Computed values

Formula  Space group  Case  Theory  Mean density of states in a window of roughly ±0.4 eV centred on EF [states/eV per atom]
Bi₂SbS₄  Imma, no. 74  +1% axial strain in the [100] direction  r2SCAN meta-GGA  0.328